Within PBEsol on HSE06 geometries, Al on Ga's site next to interstitial N in wurtzite GaN (space group P63mc) (charge +1, spin 1, about Cs symmetry, nucleus: Ga with 4 N at 1.90 to 1.98 Å, 2.68 Å from the atom with the most spin) is found to have a ⁶⁹Ga quadrupole coupling constant of 44.7 MHz and a spin-up minus spin-down electron count in the atom's Voronoi cell of 0.039 electrons.